Relaxed structures from a DFT study of Ru(cymene)(chd) adsorbed on Ru(0001) precovered with 5.7 CO per nm²

They can include metastable forms and reference structures, such as a clean host or a free molecule. Learned potentials proposed many of the starting structures, and made any amorphous part.

A slab (C25H22O9Ru101), relaxed in rev-vdW-DF2 with the first 50 atoms held:
157
Lattice="13.5531 0 0 -6.7765 11.7373 0 0 0 27.5" pbc="T T F"
Ru 0 1.565 6
Ru 2.711 1.565 6
Ru 5.421 1.565 6
Ru 8.132 1.565 6
Ru 10.842 1.565 6
Ru -1.355 3.912 6
Ru 1.355 3.912 6
Ru 4.066 3.912 6
Ru 6.777 3.912 6
Ru 9.487 3.912 6
Ru -2.711 6.26 6
Ru 0 6.26 6
Ru 2.711 6.26 6
Ru 5.421 6.26 6
Ru 8.132 6.26 6
Ru -4.066 8.607 6
Ru -1.355 8.607 6
Ru 1.355 8.607 6
Ru 4.066 8.607 6
Ru 6.776 8.607 6
Ru -5.421 10.955 6
Ru -2.711 10.955 6
Ru 0 10.955 6
Ru 2.711 10.955 6
Ru 5.421 10.955 6
Ru 1.355 0.782 8.138
Ru 4.066 0.782 8.138
Ru 6.777 0.782 8.138
Ru 9.487 0.782 8.138
Ru 12.198 0.782 8.138
Ru 0 3.13 8.138
Ru 2.711 3.13 8.138
Ru 5.421 3.13 8.138
Ru 8.132 3.13 8.138
Ru 10.843 3.13 8.138
Ru -1.355 5.477 8.138
Ru 1.355 5.477 8.138
Ru 4.066 5.477 8.138
Ru 6.777 5.477 8.138
Ru 9.487 5.477 8.138
Ru -2.711 7.825 8.138
Ru 0 7.825 8.138
Ru 2.711 7.825 8.138
Ru 5.421 7.825 8.138
Ru 8.132 7.825 8.138
Ru -4.066 10.172 8.138
Ru -1.355 10.172 8.138
Ru 1.355 10.172 8.138
Ru 4.066 10.172 8.138
Ru 6.777 10.172 8.138
Ru 9.482 3.906 10.244
Ru -2.698 6.259 10.24
Ru 0.005 10.957 10.249
Ru 0.013 1.555 10.287
Ru 2.702 1.559 10.275
Ru 5.423 1.573 10.274
Ru 8.135 1.561 10.251
Ru 10.842 1.569 10.299
Ru -1.361 3.905 10.281
Ru 1.367 3.911 10.293
Ru 4.072 3.912 10.283
Ru 6.775 3.914 10.251
Ru 0.009 6.261 10.26
Ru 2.701 6.258 10.26
Ru 5.416 6.267 10.258
Ru 8.143 6.262 10.25
Ru -4.074 8.604 10.301
Ru -1.354 8.616 10.261
Ru 1.354 8.601 10.255
Ru 4.07 8.611 10.253
Ru 6.787 8.595 10.259
Ru 2.721 10.948 10.262
Ru -5.419 10.959 10.255
Ru -2.723 10.958 10.284
Ru 5.41 10.964 10.254
Ru 6.789 0.762 12.299
Ru 5.437 3.133 12.31
Ru -0.008 3.164 12.331
Ru -1.341 5.47 12.312
Ru 1.348 5.484 12.322
Ru 4.064 5.485 12.308
Ru 5.428 7.823 12.31
Ru -1.338 10.202 12.31
Ru 4.068 10.15 12.311
Ru 1.354 0.78 12.425
Ru 4.084 0.795 12.384
Ru 9.48 0.768 12.384
Ru 12.214 0.764 12.384
Ru 8.103 3.096 12.441
Ru 10.845 3.136 12.386
Ru 2.726 3.152 12.371
Ru 9.531 5.455 12.418
Ru -2.696 7.813 12.382
Ru -0.036 7.817 12.449
Ru 8.121 7.807 12.393
Ru -4.08 10.162 12.368
Ru 1.371 10.201 12.443
Ru 6.729 10.162 12.434
Ru 6.738 5.499 12.451
Ru 2.748 7.81 12.455
C 10.865 1.529 13.773
C -4.001 8.597 13.779
C 7.824 2.752 14.271
C 9.793 5.321 14.287
C 6.445 5.651 14.305
C 2.982 7.67 14.318
C -0.339 7.915 14.302
C 6.483 10.042 14.293
C 1.495 10.532 14.294
H -0.19 3.465 14.376
H -1.654 10.515 14.421
C 3.871 0.584 14.635
C 4.084 2.033 14.555
C 2.973 3.002 14.645
H 1.436 5.333 14.645
C 2.467 0.162 14.682
C 1.355 1.105 14.716
H 5.095 2.415 14.742
H 3.253 4.019 14.932
H -4.515 10.857 14.928
H 0.393 0.712 15.045
O 10.843 1.515 14.974
C 1.635 2.514 15.001
O -4.051 8.596 14.982
C -1.82 11.38 15.116
H 5.913 0.17 15.232
C 0.491 3.457 15.296
O 7.618 2.554 15.401
O 9.94 5.243 15.435
O -0.514 8.003 15.449
O 1.547 10.711 15.441
C 0.925 4.894 15.53
O 6.256 5.705 15.452
O 3.112 7.572 15.469
O 6.364 9.999 15.451
H 0.055 5.525 15.752
H -2.088 10.904 16.071
Ru 2.892 1.59 16.436
H -0.676 1.933 16.393
C -0.423 2.998 16.439
H -1.366 3.561 16.403
H 1.629 4.968 16.374
H 0.064 3.209 17.403
H 4.701 3.378 17.645
H 5.853 1.168 17.826
C 4.154 2.469 17.923
H -4.578 11.042 17.979
C 2.772 0.228 18.112
H -2.106 10.942 18.224
C 2.779 2.63 18.302
C 2.029 1.419 18.39
H 2.295 3.606 18.384
H 0.948 1.429 18.534
C 5.001 1.351 18.5
C 4.169 0.067 18.69
H 5.443 1.685 19.456
H -2.701 11.549 19.761

A slab (C25H22O9Ru101), relaxed in rev-vdW-DF2 with the first 50 atoms held:
157
Lattice="13.5531 0 0 -6.7765 11.7373 0 0 0 27.5" pbc="T T F"
Ru 0 1.565 6
Ru 2.711 1.565 6
Ru 5.421 1.565 6
Ru 8.132 1.565 6
Ru 10.842 1.565 6
Ru -1.355 3.912 6
Ru 1.355 3.912 6
Ru 4.066 3.912 6
Ru 6.777 3.912 6
Ru 9.487 3.912 6
Ru -2.711 6.26 6
Ru 0 6.26 6
Ru 2.711 6.26 6
Ru 5.421 6.26 6
Ru 8.132 6.26 6
Ru -4.066 8.607 6
Ru -1.355 8.607 6
Ru 1.355 8.607 6
Ru 4.066 8.607 6
Ru 6.776 8.607 6
Ru -5.421 10.955 6
Ru -2.711 10.955 6
Ru 0 10.955 6
Ru 2.711 10.955 6
Ru 5.421 10.955 6
Ru 1.355 0.782 8.138
Ru 4.066 0.782 8.138
Ru 6.777 0.782 8.138
Ru 9.487 0.782 8.138
Ru 12.198 0.782 8.138
Ru 0 3.13 8.138
Ru 2.711 3.13 8.138
Ru 5.421 3.13 8.138
Ru 8.132 3.13 8.138
Ru 10.843 3.13 8.138
Ru -1.355 5.477 8.138
Ru 1.355 5.477 8.138
Ru 4.066 5.477 8.138
Ru 6.777 5.477 8.138
Ru 9.487 5.477 8.138
Ru -2.711 7.825 8.138
Ru 0 7.825 8.138
Ru 2.711 7.825 8.138
Ru 5.421 7.825 8.138
Ru 8.132 7.825 8.138
Ru -4.066 10.172 8.138
Ru -1.355 10.172 8.138
Ru 1.355 10.172 8.138
Ru 4.066 10.172 8.138
Ru 6.777 10.172 8.138
Ru -2.693 6.263 10.246
Ru 8.14 6.265 10.246
Ru 0.023 1.55 10.284
Ru 2.706 1.564 10.277
Ru 5.425 1.576 10.279
Ru 8.134 1.556 10.259
Ru 10.836 1.577 10.267
Ru -1.365 3.913 10.282
Ru 1.365 3.908 10.3
Ru 4.076 3.91 10.285
Ru 6.778 3.91 10.252
Ru 9.481 3.917 10.255
Ru -0.001 6.259 10.262
Ru 2.702 6.256 10.26
Ru 5.412 6.265 10.257
Ru -4.08 8.607 10.269
Ru -1.349 8.615 10.261
Ru 1.355 8.601 10.257
Ru 4.068 8.622 10.265
Ru 6.78 8.592 10.267
Ru -0.007 10.949 10.259
Ru 2.729 10.948 10.26
Ru -5.42 10.969 10.273
Ru -2.719 10.953 10.285
Ru 5.419 10.955 10.254
Ru 6.791 0.764 12.298
Ru 9.483 0.782 12.322
Ru 5.442 3.133 12.317
Ru 10.851 3.131 12.323
Ru -0.038 3.162 12.327
Ru -1.334 5.468 12.322
Ru 1.351 5.477 12.323
Ru 4.062 5.479 12.31
Ru 5.429 7.818 12.314
Ru 8.124 7.814 12.322
Ru -4.075 10.159 12.315
Ru -1.346 10.192 12.312
Ru 4.067 10.156 12.325
Ru 1.357 0.785 12.41
Ru 4.09 0.789 12.386
Ru 12.162 0.791 12.411
Ru 2.73 3.152 12.378
Ru 6.74 5.493 12.448
Ru 9.521 5.466 12.413
Ru -0.004 7.814 12.437
Ru 6.77 10.119 12.449
Ru 1.38 10.201 12.443
Ru 8.131 3.073 12.466
Ru 2.752 7.806 12.459
Ru -2.738 7.862 12.461
C 11.503 0.546 14.168
C 7.981 2.66 14.292
C 9.808 5.224 14.265
C 6.457 5.544 14.308
C 3.085 7.591 14.3
C -0.078 7.873 14.315
C -3.115 8.226 14.266
C 6.788 9.796 14.297
C 1.536 10.502 14.295
H -0.202 3.313 14.355
H -1.497 10.596 14.485
C 3.998 0.639 14.638
C 4.121 2.097 14.577
C 2.627 0.134 14.661
C 1.456 1.005 14.707
C 2.959 2.996 14.664
H 1.336 5.246 14.701
H 5.111 2.537 14.754
H -4.295 10.804 14.857
H 0.52 0.543 15.018
C 1.649 2.429 15.002
H 3.177 4.025 14.957
H 6.088 0.329 15.106
C -1.634 11.507 15.117
O 11.181 0.38 15.28
C 0.459 3.317 15.289
O 7.852 2.422 15.427
O 9.98 5.083 15.406
O 3.268 7.449 15.441
O -3.329 8.465 15.389
O 1.613 10.671 15.443
O 6.273 5.536 15.457
O -0.123 7.929 15.475
O 6.828 9.644 15.453
C 0.82 4.769 15.56
H -0.088 5.353 15.76
H -1.803 11.122 16.134
H -1.452 3.284 16.31
Ru 2.922 1.543 16.444
H -0.625 1.715 16.36
C -0.469 2.798 16.395
H 1.486 4.86 16.434
H -0.049 3.059 17.378
H 4.685 3.32 17.74
H 5.86 1.124 17.913
H -4.558 10.955 17.912
C 4.141 2.401 17.983
C 2.78 0.143 18.083
H -2.094 10.874 18.213
C 2.755 2.54 18.328
C 2.016 1.32 18.37
H 2.258 3.509 18.421
H 0.932 1.314 18.491
C 4.983 1.279 18.561
C -2.615 11.717 18.692
H 5.387 1.595 19.54
H -2.731 11.428 19.752

A slab (C25H22O9Ru101), relaxed in rev-vdW-DF2 with the first 50 atoms held:
157
Lattice="13.5531 0 0 -6.7765 11.7373 0 0 0 27.5" pbc="T T F"
Ru 0 1.565 6
Ru 2.711 1.565 6
Ru 5.421 1.565 6
Ru 8.132 1.565 6
Ru 10.842 1.565 6
Ru -1.355 3.912 6
Ru 1.355 3.912 6
Ru 4.066 3.912 6
Ru 6.777 3.912 6
Ru 9.487 3.912 6
Ru -2.711 6.26 6
Ru 0 6.26 6
Ru 2.711 6.26 6
Ru 5.421 6.26 6
Ru 8.132 6.26 6
Ru -4.066 8.607 6
Ru -1.355 8.607 6
Ru 1.355 8.607 6
Ru 4.066 8.607 6
Ru 6.776 8.607 6
Ru -5.421 10.955 6
Ru -2.711 10.955 6
Ru 0 10.955 6
Ru 2.711 10.955 6
Ru 5.421 10.955 6
Ru 1.355 0.782 8.138
Ru 4.066 0.782 8.138
Ru 6.777 0.782 8.138
Ru 9.487 0.782 8.138
Ru 12.198 0.782 8.138
Ru 0 3.13 8.138
Ru 2.711 3.13 8.138
Ru 5.421 3.13 8.138
Ru 8.132 3.13 8.138
Ru 10.843 3.13 8.138
Ru -1.355 5.477 8.138
Ru 1.355 5.477 8.138
Ru 4.066 5.477 8.138
Ru 6.777 5.477 8.138
Ru 9.487 5.477 8.138
Ru -2.711 7.825 8.138
Ru 0 7.825 8.138
Ru 2.711 7.825 8.138
Ru 5.421 7.825 8.138
Ru 8.132 7.825 8.138
Ru -4.066 10.172 8.138
Ru -1.355 10.172 8.138
Ru 1.355 10.172 8.138
Ru 4.066 10.172 8.138
Ru 6.777 10.172 8.138
Ru 9.484 3.9 10.241
Ru -2.7 6.261 10.242
Ru 8.141 6.262 10.248
Ru 1.352 8.604 10.232
Ru 0.011 1.556 10.291
Ru 2.701 1.559 10.278
Ru 5.419 1.573 10.276
Ru 8.133 1.565 10.254
Ru 10.849 1.577 10.268
Ru -1.362 3.907 10.281
Ru 1.364 3.91 10.294
Ru 4.069 3.913 10.282
Ru 6.771 3.916 10.252
Ru 0.007 6.258 10.258
Ru 2.699 6.254 10.255
Ru 5.415 6.268 10.259
Ru -4.075 8.606 10.302
Ru -1.361 8.607 10.259
Ru 4.073 8.607 10.255
Ru 6.784 8.596 10.256
Ru 2.707 10.943 10.291
Ru -5.42 10.959 10.254
Ru -2.726 10.961 10.276
Ru 0.02 10.959 10.264
Ru 5.402 10.968 10.251
Ru 6.781 0.752 12.321
Ru 5.428 3.143 12.313
Ru -0.011 3.167 12.332
Ru -1.343 5.472 12.312
Ru 1.347 5.49 12.32
Ru 4.061 5.49 12.308
Ru 5.423 7.827 12.312
Ru 4.083 10.138 12.315
Ru -1.345 10.199 12.307
Ru 1.351 0.782 12.425
Ru 4.083 0.796 12.387
Ru 12.215 0.761 12.373
Ru 8.092 3.119 12.426
Ru 10.842 3.134 12.379
Ru 2.727 3.152 12.373
Ru 9.531 5.456 12.417
Ru -2.7 7.816 12.382
Ru -0.033 7.837 12.448
Ru 2.74 7.828 12.447
Ru 8.12 7.81 12.391
Ru -4.084 10.161 12.365
Ru 1.34 10.181 12.379
Ru 6.725 10.166 12.437
Ru 9.465 0.754 12.482
Ru 6.738 5.502 12.453
C 10.828 1.533 13.803
C -4.014 8.599 13.779
C 1.754 11.489 13.968
C 7.825 2.919 14.281
C 9.85 5.36 14.28
C 6.452 5.762 14.297
C 2.939 7.864 14.318
C -0.247 8.032 14.303
C 6.484 10.038 14.296
H -0.155 3.503 14.39
H -1.672 10.466 14.374
C 3.841 0.529 14.637
C 4.1 1.97 14.576
H 1.544 5.343 14.59
C 2.422 0.15 14.667
C 1.339 1.129 14.706
C 3.019 2.974 14.654
H 5.12 2.319 14.774
H 3.328 3.979 14.948
H -4.591 10.852 14.913
H 0.361 0.768 15.03
O 11.021 1.584 14.987
C 1.663 2.528 14.997
O -4.056 8.6 14.983
C -1.884 11.285 15.113
O 1.591 11.389 15.138
H 5.847 0.048 15.325
C 0.546 3.506 15.293
O 7.631 2.791 15.42
O 10.03 5.303 15.425
O 6.272 5.883 15.44
C 1.015 4.94 15.484
O 3.054 7.864 15.474
O -0.379 8.164 15.452
O 6.375 9.992 15.454
H 0.161 5.598 15.687
H -2.219 10.738 16.007
H 1.72 5.022 16.328
Ru 2.871 1.534 16.436
H -1.284 3.672 16.438
H -0.614 2.036 16.462
C -0.347 3.098 16.471
H 0.166 3.332 17.416
H 4.754 3.191 17.727
H 5.787 0.92 17.872
H -4.741 10.988 17.898
C 4.154 2.306 17.969
C 2.655 0.138 18.069
H -2.284 10.749 18.178
C 2.784 2.529 18.329
C 1.97 1.359 18.371
H 2.351 3.527 18.431
C 4.929 1.129 18.531
H 0.888 1.42 18.502
C -2.748 11.621 18.665
H 5.364 1.413 19.506
H -2.874 11.337 19.725

A slab (C25H22O9Ru101), relaxed in rev-vdW-DF2 with the first 50 atoms held:
157
Lattice="13.5531 0 0 -6.7765 11.7373 0 0 0 27.5" pbc="T T F"
Ru 0 1.565 6
Ru 2.711 1.565 6
Ru 5.421 1.565 6
Ru 8.132 1.565 6
Ru 10.842 1.565 6
Ru -1.355 3.912 6
Ru 1.355 3.912 6
Ru 4.066 3.912 6
Ru 6.777 3.912 6
Ru 9.487 3.912 6
Ru -2.711 6.26 6
Ru 0 6.26 6
Ru 2.711 6.26 6
Ru 5.421 6.26 6
Ru 8.132 6.26 6
Ru -4.066 8.607 6
Ru -1.355 8.607 6
Ru 1.355 8.607 6
Ru 4.066 8.607 6
Ru 6.776 8.607 6
Ru -5.421 10.955 6
Ru -2.711 10.955 6
Ru 0 10.955 6
Ru 2.711 10.955 6
Ru 5.421 10.955 6
Ru 1.355 0.782 8.138
Ru 4.066 0.782 8.138
Ru 6.777 0.782 8.138
Ru 9.487 0.782 8.138
Ru 12.198 0.782 8.138
Ru 0 3.13 8.138
Ru 2.711 3.13 8.138
Ru 5.421 3.13 8.138
Ru 8.132 3.13 8.138
Ru 10.843 3.13 8.138
Ru -1.355 5.477 8.138
Ru 1.355 5.477 8.138
Ru 4.066 5.477 8.138
Ru 6.777 5.477 8.138
Ru 9.487 5.477 8.138
Ru -2.711 7.825 8.138
Ru 0 7.825 8.138
Ru 2.711 7.825 8.138
Ru 5.421 7.825 8.138
Ru 8.132 7.825 8.138
Ru -4.066 10.172 8.138
Ru -1.355 10.172 8.138
Ru 1.355 10.172 8.138
Ru 4.066 10.172 8.138
Ru 6.777 10.172 8.138
Ru 9.48 3.908 10.244
Ru -2.693 6.258 10.244
Ru 8.141 6.269 10.244
Ru 1.354 8.603 10.235
Ru 0.014 1.553 10.295
Ru 2.702 1.564 10.276
Ru 5.42 1.575 10.276
Ru 8.136 1.565 10.253
Ru 10.85 1.577 10.267
Ru -1.363 3.912 10.287
Ru 1.365 3.912 10.293
Ru 4.071 3.914 10.282
Ru 6.773 3.915 10.251
Ru -0.004 6.258 10.261
Ru 2.702 6.253 10.253
Ru 5.412 6.267 10.259
Ru -4.082 8.61 10.273
Ru -1.354 8.607 10.259
Ru 4.075 8.61 10.258
Ru 6.782 8.592 10.26
Ru 2.711 10.944 10.291
Ru -5.414 10.962 10.27
Ru -2.724 10.955 10.278
Ru 0.01 10.953 10.268
Ru 5.406 10.968 10.255
Ru 6.785 0.753 12.31
Ru 5.429 3.143 12.314
Ru -0.013 3.171 12.332
Ru -1.337 5.466 12.322
Ru 1.347 5.488 12.319
Ru 4.061 5.486 12.309
Ru 5.429 7.831 12.312
Ru 8.122 7.82 12.323
Ru 4.092 10.141 12.321
Ru -4.08 10.158 12.317
Ru -1.353 10.196 12.309
Ru 1.353 0.786 12.417
Ru 4.09 0.797 12.381
Ru 12.225 0.757 12.373
Ru 8.09 3.11 12.431
Ru 10.845 3.13 12.381
Ru 2.724 3.155 12.373
Ru 9.524 5.46 12.412
Ru 0.003 7.843 12.434
Ru 1.355 10.181 12.376
Ru 9.474 0.752 12.489
Ru 6.74 5.5 12.454
Ru 2.754 7.82 12.454
Ru -2.737 7.855 12.454
Ru 6.756 10.145 12.452
C 10.831 1.55 13.804
C 1.883 11.397 13.985
C 7.812 2.833 14.272
C 9.818 5.218 14.265
C 6.433 5.689 14.302
C 3.09 7.766 14.306
C 0.011 8.073 14.3
C -3.102 8.195 14.266
C 6.648 9.937 14.313
H -0.189 3.381 14.415
H -1.524 10.561 14.404
C 3.943 0.593 14.626
C 4.13 2.046 14.551
H 1.448 5.293 14.611
C 2.546 0.149 14.66
C 1.414 1.071 14.717
H 5.135 2.443 14.74
C 3.004 2.994 14.653
H 3.267 4.015 14.938
H -4.418 10.828 14.868
H 0.46 0.659 15.047
O 11.045 1.577 14.984
C 1.674 2.485 15.002
C -1.731 11.41 15.108
H 5.991 0.216 15.242
O 1.769 11.277 15.158
C 0.521 3.417 15.31
O 7.609 2.663 15.407
O 9.986 5.089 15.407
O 6.238 5.766 15.447
O -3.315 8.422 15.391
C 0.928 4.871 15.5
O 3.281 7.711 15.451
O -0.001 8.221 15.453
O 6.617 9.843 15.474
H 0.041 5.493 15.684
H -1.999 10.915 16.053
Ru 2.952 1.565 16.431
H 1.613 4.989 16.355
H -0.559 1.896 16.492
C -0.336 2.969 16.502
H -1.295 3.504 16.488
H 0.186 3.219 17.437
H 4.744 3.374 17.63
H 5.939 1.187 17.798
C 4.216 2.455 17.911
H -4.458 10.996 17.972
C 2.877 0.192 18.103
H -1.983 10.938 18.197
C 2.842 2.592 18.304
C 2.114 1.368 18.394
H 2.344 3.559 18.398
H 1.034 1.357 18.549
C 5.088 1.352 18.478
C 4.281 0.052 18.669
H 5.529 1.692 19.433
H -2.577 11.53 19.74

A slab (C25H22O9Ru101), relaxed in rev-vdW-DF2 with the first 50 atoms held:
157
Lattice="13.5531 0 0 -6.7765 11.7373 0 0 0 27.5" pbc="T T F"
Ru 0 1.565 6
Ru 2.711 1.565 6
Ru 5.421 1.565 6
Ru 8.132 1.565 6
Ru 10.842 1.565 6
Ru -1.355 3.912 6
Ru 1.355 3.912 6
Ru 4.066 3.912 6
Ru 6.777 3.912 6
Ru 9.487 3.912 6
Ru -2.711 6.26 6
Ru 0 6.26 6
Ru 2.711 6.26 6
Ru 5.421 6.26 6
Ru 8.132 6.26 6
Ru -4.066 8.607 6
Ru -1.355 8.607 6
Ru 1.355 8.607 6
Ru 4.066 8.607 6
Ru 6.776 8.607 6
Ru -5.421 10.955 6
Ru -2.711 10.955 6
Ru 0 10.955 6
Ru 2.711 10.955 6
Ru 5.421 10.955 6
Ru 1.355 0.782 8.138
Ru 4.066 0.782 8.138
Ru 6.777 0.782 8.138
Ru 9.487 0.782 8.138
Ru 12.198 0.782 8.138
Ru 0 3.13 8.138
Ru 2.711 3.13 8.138
Ru 5.421 3.13 8.138
Ru 8.132 3.13 8.138
Ru 10.843 3.13 8.138
Ru -1.355 5.477 8.138
Ru 1.355 5.477 8.138
Ru 4.066 5.477 8.138
Ru 6.777 5.477 8.138
Ru 9.487 5.477 8.138
Ru -2.711 7.825 8.138
Ru 0 7.825 8.138
Ru 2.711 7.825 8.138
Ru 5.421 7.825 8.138
Ru 8.132 7.825 8.138
Ru -4.066 10.172 8.138
Ru -1.355 10.172 8.138
Ru 1.355 10.172 8.138
Ru 4.066 10.172 8.138
Ru 6.777 10.172 8.138
Ru 0.011 1.568 10.25
Ru 2.712 1.552 10.251
Ru 5.428 1.575 10.284
Ru 8.127 1.553 10.253
Ru 10.825 1.574 10.256
Ru -1.358 3.898 10.264
Ru 1.339 3.922 10.258
Ru 4.07 3.902 10.273
Ru 6.768 3.904 10.273
Ru 9.5 3.923 10.263
Ru 2.705 6.247 10.258
Ru 8.139 6.243 10.252
Ru -2.728 6.27 10.26
Ru 0.012 6.277 10.267
Ru 5.419 6.265 10.264
Ru -4.067 8.612 10.267
Ru -1.352 8.592 10.287
Ru 1.346 8.606 10.269
Ru 4.064 8.616 10.262
Ru 6.78 8.612 10.271
Ru -5.423 10.953 10.284
Ru -2.711 10.963 10.284
Ru -0.012 10.958 10.26
Ru 2.719 10.951 10.254
Ru 5.428 10.952 10.273
Ru 9.488 0.79 12.314
Ru 0.017 3.105 12.317
Ru 10.831 3.113 12.317
Ru 1.366 5.47 12.318
Ru 4.09 5.468 12.321
Ru 6.748 5.468 12.318
Ru 9.485 5.469 12.32
Ru 5.415 7.817 12.321
Ru -1.361 10.162 12.322
Ru 4.1 10.165 12.325
Ru 1.358 0.799 12.389
Ru 4.058 0.778 12.398
Ru 6.799 0.775 12.394
Ru 12.168 0.798 12.439
Ru 2.682 3.14 12.447
Ru 5.422 3.18 12.393
Ru -1.349 5.438 12.398
Ru -2.704 7.844 12.369
Ru -0.008 7.832 12.362
Ru 8.113 7.78 12.443
Ru -4.034 10.165 12.395
Ru 1.369 10.196 12.428
Ru 6.733 10.155 12.393
Ru 8.165 3.147 12.45
Ru 2.729 7.792 12.451
C 5.447 1.543 13.767
C -5.415 10.989 13.765
C -1.17 4.737 14.139
C 1.855 10.577 14.216
C 12.053 0.917 14.323
C 2.514 3.11 14.327
C 8.357 3.315 14.32
H -2.745 7.214 14.324
C 7.774 7.472 14.265
C 2.867 7.597 14.318
H -0.2 7.267 14.696
C -2.255 8.144 14.75
O 5.45 1.682 14.959
O -5.5 10.948 14.962
H -2.661 11.091 14.978
C -0.841 8.083 15.084
O -1.056 4.329 15.23
O 2.179 10.776 15.318
O 7.571 7.292 15.4
O 11.985 0.99 15.477
O 2.412 3.085 15.482
O 8.485 3.435 15.469
O 2.942 7.502 15.474
H -0.398 11.023 15.461
H -4.082 8.977 15.554
C -2.994 9.061 15.581
C -2.462 10.444 15.858
C -0.441 8.979 16.118
C -0.963 10.398 16.175
H 0.947 5.896 16.528
H 0.563 8.821 16.526
H -3.038 10.897 16.68
Ru -2.013 7.589 16.817
H -2.63 4.595 17.186
H -0.755 10.826 17.168
H 8.954 6.114 17.343
H 1.98 4.861 17.537
H -0.38 4.1 17.612
C 1.158 5.59 17.562
C -2.525 5.553 17.698
H 8.089 8.408 17.732
C -3.654 6.412 17.801
H 1.515 6.475 18.112
C -0.082 4.972 18.214
C -1.264 5.918 18.244
C -3.558 7.682 18.436
C -4.75 8.585 18.546
H -4.454 9.643 18.531
C -1.155 7.216 18.812
C -2.283 8.087 18.929
H -0.184 7.571 19.16
H -2.163 9.077 19.37
H 8.281 8.395 19.499
H 1.029 3.739 19.619
C 0.222 4.485 19.64
H -0.662 4.023 20.104
H 0.547 5.319 20.282
